DFT results

Task: estimate the r2SCAN result for an O atom (bonded to 1 In, 1 Ga and 1 Zn; 3.89 Å from the defect) at interstitial H (charge -1; as a hydroxyl; nearest metals Zn at 2.4 Å, Zn at 2.5 Å, Zn at 2.6 Å, In at 3.3 Å and Ga at 3.4 Å) in amorphous InGaZnO4 of low density (5.53 g/cm³) (remark: not checked against measurements; a learned potential made the glass; it may ionize in a larger cell; metals trap two of the electrons, and in HSE06 such forms are almost never as stable as charge +1; includes a lasting rearrangement of the glass; without the cell's charged background, about 0.2 eV higher per unit of positive charge; with the core hole its sign may differ).
Answer: O 1s XPS binding energy shift (initial-state approximation) referenced to the mean of all O sites in the defect-free film -0.08 eV and initial-state chemical shift of the O 1s XPS binding energy from the same atom's defect-free value -0.04 eV